We ran r2SCAN on Ga2Au2Co (P3m1) (remark: doubtful; without LO-TO splitting) and found that its maximum zone-center phonon frequency (no LO-TO splitting) is 230 cm^-1.